According to DFT-r2SCAN, Zr3Fe8Al [P3m1, trigonal] has a Zr 4d orbital occupancy per atom of 3.2, a normalized first moment of the occupied Zr 4d projected density of states about EF of -2.28 eV, a Fe 3d orbital occupancy per atom of 6.8, a normalized first moment of the occupied Fe 3d projected density of states about EF of -2.37 eV, an Al 3p orbital occupancy per atom of 2.6 and a normalized first moment of the occupied Al 3p projected density of states about EF of -3.19 eV.
According to r2SCAN+rVV10, CsK2PbCl5 [Immm] has a Pb 6p orbital occupancy per atom of 1.4, a Cl 3p orbital occupancy per atom of 5.7 and a mean energy of the filled chlorine 3p states measured from the valence band edge of -2.18 eV.
According to DFT-r2SCAN, La5As2O10Br [C2/m, monoclinic] has a La 5d orbital occupancy per atom of 1.1, a mean energy of the filled lanthanum 5d states measured from the valence band edge of -2.54 eV, a La 4f orbital occupancy per atom of 0.2, a mean energy of the filled lanthanum 4f states measured from the valence band edge of -1.65 eV, an As 4s orbital occupancy per atom of 1.3 and a mean energy of the filled arsenic 4s states measured from the valence band edge of -6.84 eV.
At the r2SCAN+rVV10 level, C14H11N2O11Tb [P-1, triclinic] shows a C 2p orbital occupancy per atom of 2.5, a mean energy of the filled carbon 2p states measured from the valence band edge of -5.04 eV, an O 2p orbital occupancy per atom of 4.8 and a mean energy of the filled oxygen 2p states measured from the valence band edge of -3.06 eV.
According to DFT-r2SCAN, Ba2AgGa3 [Fmmm] has a Ga 4p orbital occupancy per atom of 2.7 and a normalized first moment of the occupied Ga 4p projected density of states about EF of -1.93 eV.
According to r2SCAN+U, Ba2YWO6 [C2/m, monoclinic] has a Ba 5p orbital occupancy per atom of 5.9, a mean energy of the filled barium 5p states measured from the valence band edge of -12.98 eV, an Y 4d orbital occupancy per atom of 1.3, a mean energy of the filled yttrium 4d states measured from the valence band edge of -4.55 eV, a W 5d orbital occupancy per atom of 3.2 and a mean energy of the filled tungsten 5d states measured from the valence band edge of -5.28 eV.
According to r2SCAN+U, MnGeF6 [R-3] has a Mn 3d orbital occupancy per atom of 5.1, a mean energy of the filled manganese 3d states measured from the valence band edge of -1.40 eV, a Ge 4s orbital occupancy per atom of 0.5, a mean energy of the filled germanium 4s states measured from the valence band edge of -9.17 eV, a Ge 4p orbital occupancy per atom of 0.7 and a mean energy of the filled germanium 4p states measured from the valence band edge of -6.35 eV.
According to DFT-r2SCAN, HoNi2B2C [I4/mmm, tetragonal] has a C 2p orbital occupancy per atom of 3.3 and a normalized first moment of the occupied C 2p projected density of states about EF of -5.10 eV.
According to DFT-r2SCAN, CrTh3N6 [Cmc21, orthorhombic] has a Cr 3d orbital occupancy per atom of 4.2, a mean energy of the filled chromium 3d states measured from the valence band edge of -3.50 eV, a Th 6d orbital occupancy per atom of 1.7, a mean energy of the filled thorium 6d states measured from the valence band edge of -2.64 eV, a Th 5f orbital occupancy per atom of 0.7 and a mean energy of the filled thorium 5f states measured from the valence band edge of -1.42 eV.
According to DFT-r2SCAN, double perovskite NaLaMgTeO6 has a Te 5p orbital occupancy per atom of 1.2, a mean energy of the filled tellurium 5p states measured from the valence band edge of -5.10 eV, an O 2p orbital occupancy per atom of 5.1 and a mean energy of the filled oxygen 2p states measured from the valence band edge of -2.00 eV.
At the r2SCAN+U level, KMnCmWO6 [P21, monoclinic] shows a K 3p orbital occupancy per atom of 5.9, a mean energy of the filled potassium 3p states measured from the valence band edge of -12.62 eV, a Mn 3d orbital occupancy per atom of 5.1, a mean energy of the filled manganese 3d states measured from the valence band edge of -2.34 eV, an occupation number n_6d per Cm atom of 1.1 and an occupied Cm 6d band center relative to the VBM of -3.89 eV.
At the DFT-r2SCAN level, Nb2Pt9Ag [P4/mmm, tetragonal] shows a Nb 4d orbital occupancy per atom of 4.0, a normalized first moment of the occupied Nb 4d projected density of states about EF of -4.00 eV, a Pt 5d orbital occupancy per atom of 8.9, a normalized first moment of the occupied Pt 5d projected density of states about EF of -3.70 eV, an Ag 4d orbital occupancy per atom of 9.8 and a normalized first moment of the occupied Ag 4d projected density of states about EF of -4.26 eV.
According to DFT-r2SCAN, GdPdAl [Pnma, orthorhombic] has a Gd 5d orbital occupancy per atom of 2.1, a normalized first moment of the occupied Gd 5d projected density of states about EF of -2.51 eV, a Gd 4f orbital occupancy per atom of 7.0, a normalized first moment of the occupied Gd 4f projected density of states about EF of -5.51 eV, a Pd 4d orbital occupancy per atom of 9.2 and a normalized first moment of the occupied Pd 4d projected density of states about EF of -3.86 eV.
According to r2SCAN+rVV10, Pu2SnCl8 [C2/m] has a Cl 3p orbital occupancy per atom of 5.3 and a mean energy of the filled chlorine 3p states measured from the valence band edge of -3.51 eV.
According to r2SCAN+U, Sr2Mo2O5N [Pmmm, orthorhombic] has a Mo 4d orbital occupancy per atom of 3.8, a normalized first moment of the occupied Mo 4d projected density of states about EF of -4.83 eV, an O 2p orbital occupancy per atom of 5.0, a normalized first moment of the occupied O 2p projected density of states about EF of -4.84 eV, a N 2p orbital occupancy per atom of 4.2 and a normalized first moment of the occupied N 2p projected density of states about EF of -3.20 eV.
According to r2SCAN+rVV10, Ba2CaIn2Bi4 [C2/m, monoclinic] has a Ba 5p orbital occupancy per atom of 6.0, a normalized first moment of the occupied Ba 5p projected density of states about EF of -14.60 eV, an In 5s orbital occupancy per atom of 1.3, a normalized first moment of the occupied In 5s projected density of states about EF of -5.75 eV, an In 5p orbital occupancy per atom of 2.0 and a Bi 6s orbital occupancy per atom of 1.8.